## Ti3SO5 in P31m
HSE06+D3(BJ) results
remark: doubtful: the cell and its end members may not have kept one structure
TiS2–TiO2 mixing energy (P-3m1 endmembers as reference): 29.15 meV per atom